Simulation summary

An In atom (bonded to 5 O and 1 H; to 5 O without the defect; 1.77 Å from the defect) at interstitial H (charge -1; as H on metal; nearest metals Zn at 1.6 Å, In at 1.8 Å, Ga at 2.5 Å, Zn at 3.0 Å and In at 3.2 Å) in amorphous InGaZnO4 (cooled at 270 K/ps) was studied in DFT (r2SCAN) (remark: such values missed their lab check, which had only other elements; a learned potential made the glass; usually not the lowest form at this charge), where its quadrupole coupling C_Q of ¹¹⁵In equals -249 MHz and its field-gradient asymmetry η equals 0.64.